Simulation summary

compound	symmetry	system	method	remark	result
Co4PdNi	P-6m2	-	MVS	-	mean density of states in a window of roughly ±0.4 eV centred on EF 0.807 states/eV per atom; degree of spin polarisation around EF -66.93 %; max. atomic spin moment ms 1.917 μB
SrPtSb	P-6m2	-	LAK	doubtful	mean density of states in a window of roughly ±0.4 eV centred on EF 0.439 states/eV per atom
HfSeTe	C2/m	P substituting for Se, 1 in 12	r2SCAN+D3(BJ)	-	mean density of states in a window of roughly ±0.4 eV centred on EF 0.157 states/eV per atom
TiNbCo₄Al₂	P4̄m2	Zr substituting for Nb, site fraction 1/4	vdW-DF-cx	-	mean density of states in a window of roughly ±0.4 eV centred on EF 0.822 states/eV per atom